{"formula": "WInO4", "sg": "Cmmm", "xc": "DFT (r2SCAN)", "lowest optical phonon frequency at Γ (imaginary shown as negative) [1/cm]": 95.62}
{"formula": "Ba2Rh4Ge2AsP", "sg": "Amm2", "xc": "DFT (r2SCAN)", "mean atomic volume [Å³/atom]": 21}
{"formula": "CdZn4Se5", "sg": "R3m", "xc": "PET-OMAD-S (machine-learned potential)", "enthalpy of formation [eV/atom]": -0.6}
{"formula": "Al3BP2As2", "sg": "Pmm2", "xc": "DFT (r2SCAN)", "electron effective mass m* [m₀]": 0.35}
{"formula": "Ni8Ga", "sg": "I4/mmm", "xc": "r2SCAN+rVV10", "enthalpy of formation [eV/atom]": -0.1}
{"formula": "CaAl2La", "sg": "Fm-3m", "xc": "PET-OMAD-S (machine-learned potential)", "mean atomic volume [Å³/atom]": 25}
{"formula": "Rb2MgGeTe4", "sg": "I-42m", "case": "+0.8% biaxial strain in the (100) plane", "xc": "MACE-MPA-0 (machine-learned potential)", "E_strain [meV per atom]": 0.472, "mean in-plane stress σ∥ (positive = tensile) [GPa]": 0.249}
{"formula": "dititanium nitride", "sg": "P-31m", "xc": "DFT (r2SCAN)", "DOS near EF (about ±0.2 eV) [states/eV per atom]": 0.758}